When Cu2Na2S4U [C2/m, #12] is calculated with DFT-r2SCAN, the atomic volume is 20.0 A^3/atom.
When Ba4Ga3Ni [Pmm2, #25] is calculated with DFT-r2SCAN, the average partial charge on barium by Bader partitioning is 1.02 e, the average partial charge on nickel by Bader partitioning is -1.07 e and the average partial charge on gallium by Bader partitioning is -1.00 e.
We ran r2SCAN+rVV10 on P4S12V3 [C2, #5] and found that its NN P–S separation is 2.01 angstrom and its NN V–S separation is 2.35 angstrom.
We ran DFT-r2SCAN on CaAgAl2 [R-3m] and found that its Ca 3d partial density of states at the Fermi level per eV per Ca atom is 0.39, its Ag 4d partial density of states at the Fermi level per eV per Ag atom is 0.067 and its Al 3p partial density of states at the Fermi level per eV per Al atom is 0.33.
When As2GeY4 [I-42d, #122] is calculated with DFT-r2SCAN, the saturation magnetisation μ_0M_s is 0.13 T and the spin polarisation P(E_F) is 48 %.
When Cs3PdS2 [R-3c, #167] is calculated with r2SCAN+rVV10, the NN Pd–S separation is 2.26 angstrom and the NN Cs–S separation is 3.47 angstrom.
We ran DFT-r2SCAN on eitelite C2MgNa2O6 and found that its m_e* is 1.30 m_0.
When GaRh2Y2 [C2/c, #15] is calculated with DFT-r2SCAN, the Y 4d partial density of states at the Fermi level per eV per Y atom is 0.45, the Rh 4d partial density of states at the Fermi level per eV per Rh atom is 0.31, the Ga 4s partial density of states at the Fermi level per eV per Ga atom is 0.039 and the Ga 4p partial density of states at the Fermi level per eV per Ga atom is 0.45.